Simulation summary

compound, system, theory, remark, r(Mo-O) [Å], minimum Mo–Mo bond length [Å], longest Mo–Mo bond length [Å], Mo–C bond length to the adsorbate [Å]
"p(2×1)-O/Mo(110) (0.5 ML, threefold hollow)", "surface Mo atom (bonded to O and 10 Mo, and to C of the adsorbate; 1.1 Å below the adsorbate-free surface's top heavy atom) beside intact adsorbed HfCp2Me2, surface coverage 0.89 nm⁻²", r2SCAN+rVV10, "at best metastable, as a reacted form is lower", 2.09, 2.58, 3.21, 2.33